Q: What does r2SCAN give for MgPtO3 [R3c]?
A: The mean on site force constant (Mg) is 188 N/m, the mean on site force constant (Pt) is 610 N/m and the mean on site force constant (O) is 250 N/m.

Q: What does r2SCAN give for brannerite-type zinc metavanadate?
A: The rms displacement along one axis at 0 K (Zn) is 0.049 Å, the rms displacement along one axis at 0 K (V) is 0.038 Å and the rms displacement along one axis at 0 K (O) is 0.060 Å.

Task: estimate the r²SCAN with spin–orbit coupling result for hole carriers in SrLaAuS3 [Cmcm].
Answer: highest power factor over relaxation time (with a coefficient of at least 100 microvolt per K, 300 K) 6.6 ×10¹⁰ W/(m K² s)

Q: What does r2SCAN give for BaYAgO3 [P21/m] (at 300 K)?
A: The lattice thermal conductivity (a) is 2.7 W/(m K), the lattice thermal conductivity (b) is 3.6 W/(m K) and the lattice thermal conductivity (c) is 3.1 W/(m K).